Computed values

MnNiN2 (I-42d), (110) surface, 9.0 Å film; MS-PBEl; work function: 4.79 eV
orthorhombic Sc₅ZrRh₆(010) surface (Cmmm), 6.7 Å film; HSE06; density of states within about 0.2 eV of the Fermi energy: 0.544 states/eV per atom
trigonal BaRhO₆I (P312), neutral interstitial hydrogen atom, 27-atom cell; TM; calculated maximum bandgap in the neighbourhood of the Fermi energy: 0.811 eV; calculated energy of the lowest unoccupied state relative to the highest occupied state: 0.429 eV
hexagonal Ti₂Al (P-62m), neutral aluminum vacancy, 36-atom cell, Al-rich; LDA (remark: doubtful: it includes the strain energy of another functional's geometry); E_form: 3.58 eV
tetragonal Y₂CrPt₃Si₄ (P-4m2), neutral platinum antisite on the silicon site (site 1 of 3), 30-atom cell, from the pure elements; MS-B86bl (remark: doubtful: it includes the strain energy of another functional's geometry); E_form: 0.92 eV
Tl2CrF6 (P-3m1); HSE06; largest atomic spin magnetic moment: 2.027 μB
cubic Nb₆CoRh (Pm-3); MACE-MPA-0 (machine-learned potential); formation energy per atom: -0.17 eV/atom
tetragonal LaAg₂Zn₂ (I4/mmm); HSE12s; density of states within about 0.2 eV of the Fermi energy: 0.623 states/eV per atom
hexagonal CaCuSb (P6₃/mmc), substitutional bismuth on the calcium site, 1 in 8; r2SCAN; energy of substitution: 3.63 eV
tetragonal Fe₅Al₄Si(110) surface (P4/mmm), 4.0 Å film; r2SCAN; total magnetic moment per atom: 1.25 μB per atom
RbLiCrO4 (P63), Hg substituting for Li, 1 in 6; PBEsol; energy of substitution: 4.54 eV
orthorhombic ScPtGe(001) surface (Pnma), 11.1 Å film; PET-OMat-S (machine-learned potential); surface energy: 1.51 J/m^2
orthorhombic TeSe(001) surface (P2₁2₁2₁), 11.0 Å film; r2SCAN (remark: doubtful); work function: 4.93 eV
CaIrCoSi2 (I-4m2), (100) surface, 7.9 Å film; LDA; work function: 4.42 eV
Ba3Rh2BiO9 (P-3m1); PBEsol; calculated energy of the lowest unoccupied state relative to the highest occupied state: 0.000 eV
orthorhombic indium diiodide (Pnna); PET-OMAD-S (machine-learned potential); formation energy per atom: -0.63 eV/atom
WMoCrC3 (P3m1), neutral Cr vacancy, 24-atom cell, from the pure elements; PBEsol; E_form: 5.91 eV
TaNbMo2 (P4/mmm); r2SCAN; formation energy per atom: -0.17 eV/atom
filled skutterudite PrFe₄As₁₂, neutral iron interstitial, 34-atom cell, from the pure elements; vdW-DF2 (remark: doubtful: it includes the strain energy of another functional's geometry); E_form: 2.48 eV
monoclinic Ti₃TaC (C2/m), neutral carbon vacancy, 30-atom cell; PBEsol; density of states within about 0.4 eV of the Fermi energy: 1.061 states/eV per atom
CsCl-type CaPd(110) surface (Pm-3m), 12.3 Å film; r²SCAN+D3(BJ)-ATM; work function: 3.10 eV
cubic Fe₃PtN (Pm-3m), substitutional carbon on the nitrogen site, 25% C; OFR2; density of states within about 0.4 eV of the Fermi energy: 0.823 states/eV per atom; spin polarization near the Fermi level: -58.30 %; M_tot per cell: 32.85 μB; largest atomic spin magnetic moment: 2.602 μB
monoclinic As₃PTe₆ (Cm); r²SCAN+D3(BJ) (remark: doubtful: the gap is so narrow that the bands may be inverted); CBM effective mass: 0.08 m_0
Nb5Te4 (I4/m); r²SCAN+SOC (remark: doubtful: it includes the strain energy of another functional's geometry); formation energy per atom: -0.44 eV/atom
Hf4GaAsN2 (P-6m2), (11-20) surface, 8.2 Å film; r²SCAN+SOC; work function: 3.48 eV
Fr3FeF6 (Fm-3m), (110) surface, 6.8 Å film; r2SCAN; E_vac − E_CBM: 2.54 eV
CrPd8 (I4/mmm); PET-OMat-S (machine-learned potential) (remark: not the ground state; without LO-TO splitting); highest phonon wavenumber at q = 0 (without LO–TO splitting): 212 cm⁻¹
orthorhombic Ga₃AlBAs₅ (Imm2); OFR2; calculated lowest direct bandgap: 0.626 eV
Sr2Rh4AgSn3 (P-4m2), neutral Rh vacancy (site 1 of 3), 30-atom cell; r2SCAN; mean outward displacement of first-shell atoms from the defect site: -0.139 Å; largest host-atom relaxation distance: 0.163 Å
tetragonal CrMnAl₂ (P4mm); PBEsol; density of states within about 0.2 eV of the Fermi energy: 0.347 states/eV per atom; Fermi-surface average of vF: 2.998 10⁵ m/s; isotropic shear modulus μ (Hill approximation): 125.3 GPa; Young's modulus (Voigt–Reuss–Hill average): 302.3 GPa; C11: 330.2 GPa; C12: 100.2 GPa
Mn2HfWO8 (Cmmm), F substituting for O (next to 2 Mn and 1 W), 1 in 16; PBEsol+U (remark: not the ground state); M_tot per cell: 17 μB; largest atomic spin magnetic moment: 4.275 μB
BaSr3Sb2O (I4mm); r2SCAN; harmonic average of the effective mass of holes over crystal directions: 0.298 m_0; isotropic shear modulus μ (Hill approximation): 26.71 GPa; Young's modulus (Voigt–Reuss–Hill average): 65.46 GPa; C11: 84.34 GPa; C12: 24.15 GPa; C13: 21.89 GPa